{"compound": "clean W(110) surface after uptake of 7.1 I atoms/nm²", "system": "0.85 nm² cell", "method": "r²SCAN+rVV10", "remark": "from a provisional projection", "ICOHP(I-W), mean for added I bonded to 3 W [eV]": -1.84, "average I–W ICOBI of added I atoms coordinated to 3 W": 0.33}